First-principles data

When K3RbF8 (Immm) is calculated with r²SCAN, the highest Gamma-point phonon wavenumber of the calculated cell is 427.7 1/cm.
When LiCuGa2Se4 (I-4) (+0.75% uniaxial strain along [110]) is calculated with r²SCAN, the volume per atom is 22 A^3/atom.